{"formula": "Ta2MoSe4Te2", "sg": "P3m1", "case": "neutral Ta-on-Mo antisite, 36-atom cell", "xc": "HSE12s", "remark": "doubtful: the cells may differ in a second way, such as a distortion that only some of them made, so their differences needn't come from the stated change", "density of states within about 0.4 eV of the Fermi level [states/eV per atom]": 0.440}
{"formula": "Al4Cu3Co", "sg": "P4/mmm", "case": "silicon incorporated on the aluminum sublattice (Si_Al) (next to 6 Al and 8 Cu), 1 of 16 replaced", "xc": "PET-OMat-S (machine-learned potential)", "remark": "doubtful: it relaxed to a cell whose proportions differ from the given one's by over 8%", "substitution energy [eV]": 1.02}
{"formula": "CdRb2SbH", "sg": "P21/m", "case": "aluminum incorporated on the cadmium sublattice (Al_Cd), 1 of 6 replaced", "xc": "DFT-PBEsol", "remark": "doubtful: it relaxed to a cell whose proportions differ from the given one's by over 8%", "net spin moment of the cell [μB]": 1, "largest spin moment on one atom [μB]": 0.045}
{"formula": "zincblende GaN", "sg": "F-43m", "case": "vanadium incorporated on the gallium sublattice, 1 of 16 replaced", "xc": "DFT-HSE06", "remark": "doubtful: it includes the strain energy of another functional's geometry", "substitution energy [eV]": -0.63}
{"formula": "Co2CaSi2N", "sg": "I4/mmm", "xc": "DFT-PBEsol", "formation energy [eV/atom]": -0.81}
{"formula": "L12 Fe3Ge", "case": "niobium incorporated on the iron sublattice (Nb_Fe), 1 of 24 replaced", "xc": "DFT-PBEsol", "density of states within about 0.4 eV of the Fermi level [states/eV per atom]": 0.961, "spin polarisation near the Fermi level [%]": -40.19, "net spin moment of the cell [μB]": 48.18, "largest spin moment on one atom [μB]": 2.300}
{"formula": "P2S3", "sg": "Pmn21", "case": "2D sheet, layer count 4", "xc": "r2SCAN+D3(BJ)", "cleavage energy [J/m2]": 0.23}
{"formula": "Ba2Si", "sg": "Pnma", "case": "(010) surface, 10.5 Å film", "xc": "DFT-r2SCAN", "ionization energy [eV]": 2.15}
{"formula": "Mo2TaSe6", "sg": "Cm", "xc": "vdW-DF2", "density of states within about 0.2 eV of the Fermi level [states/eV per atom]": 0.396}
{"formula": "L21 Co2FeGe", "case": "chromium incorporated on the iron sublattice (Cr_Fe), 1 of 8 replaced", "xc": "DFT-PBEsol", "substitution energy [eV]": 0.08}
{"formula": "Cs2SnPbSe6", "sg": "P1", "xc": "DFT-HSE06", "remark": "doubtful: it relaxed to a cell whose proportions differ from the given one's by over 8%", "volume [Å³/atom]": 38.1}
{"formula": "BiSc2O", "sg": "P4/nmm", "xc": "SevenNet-l3i5 (machine-learned potential)", "lowest optical phonon at the zone centre (negative if imaginary) [cm⁻¹]": 37.21}
{"formula": "GaHg2CsSe4", "sg": "I222", "case": "(010) facet, 12.4-Å-thick slab", "xc": "DFT-PBEsol", "surface energy [J/m2]": 0.12}
{"formula": "YSi2", "case": "thin (110)-oriented layer, ~8 Å thick, outermost Y replaced by La", "xc": "DFT-PBEsol", "mean distance to the nearest neighbour [Å]": 2.549, "height between the outermost atoms [Å]": 6.957, "distance from a replaced site to the nearest atom of the rest of the film [Å]": 2.920}
{"formula": "Al4Ni2Ru3Nb", "sg": "Amm2", "xc": "DFT-PBEsol", "lowest optical phonon at the zone centre (negative if imaginary) [cm⁻¹]": 97.65}
{"formula": "Cu3PSe4", "sg": "Pmn21", "case": "iron incorporated on the copper sublattice (Fe_Cu) (site 2 of 2), 1 of 12 replaced", "xc": "r2SCAN+rVV10", "remark": "doubtful: it includes the strain energy of another functional's geometry", "substitution energy [eV]": 0.46}
{"formula": "orthorhombic Co2Si", "case": "copper incorporated on the silicon sublattice (Cu_Si), 1 of 8 replaced", "xc": "DFT-PBEsol", "density of states within about 0.4 eV of the Fermi level [states/eV per atom]": 1.102, "spin polarisation near the Fermi level [%]": -15.54, "net spin moment of the cell [μB]": 6.767, "largest spin moment on one atom [μB]": 0.680}
{"formula": "B7N4P3", "sg": "Imm2", "xc": "WC", "remark": "doubtful: it includes the strain energy of another functional's geometry", "formation energy [eV/atom]": -0.66}
{"formula": "ordered Hf2Ge0.5Si0.5", "sg": "P4/mcc", "xc": "DFT-HSE06", "calculated band gap [eV]": 0.00}
{"formula": "Ga5Sr", "sg": "P6/mmm", "case": "(10-10) facet, 11.8-Å-thick slab", "xc": "DFT-HSE06", "calculated band gap [eV]": 0.00}
{"formula": "ordered Hf0.625Ti0.375C", "sg": "P1", "case": "neutral carbon vacancy (V_C) (site 7 of 8), relative to the pure elements, supercell of 48 atoms", "xc": "DFT-PBEsol", "formation energy [eV]": 0.80}
{"formula": "PtSn2S6", "sg": "C2/m", "case": "2D sheet, layer count 2", "xc": "HSE12", "calculated band gap [eV]": 2.74}
{"formula": "ordered Hf2BiAs0.5P0.5", "sg": "P-3m1", "case": "neutral hafnium vacancy (V_Hf) (next to 3 P), 32 atoms per supercell", "xc": "DFT (LDA)", "density of states within about 0.4 eV of the Fermi level [states/eV per atom]": 0.467}
{"formula": "WCr", "case": "(001) film, about 12 Å thick, with Ta for the outermost W", "xc": "PBEsol+DMFT", "largest lasting moment of a d shell in the paramagnet [μB]": 0.202, "largest instantaneous moment of a d shell [μB]": 1.925, "mass enhancement of the quasiparticles": 1.122}